{"compound": "interstitial N at the coincidence interface of B20 CoSi(001) with N-terminated TiN(111)", "system": "one solute atom per 1.15 nm², matched at 6:15 surface cells, rotated by 0°, TiN strained by 1.5% and -2.4%", "method": "r²SCAN", "remark": "not checked against measurements; an idealized interface, with no sites tried inside the TiN; may not be fully relaxed; the host has moments that may be an artifact; the interface was relaxed in a higher electronic state", "surface segregation energy of an interstitial solute from bulk CoSi onto the TiN fracture surface (< 0 when bound) [eV]": -2.29}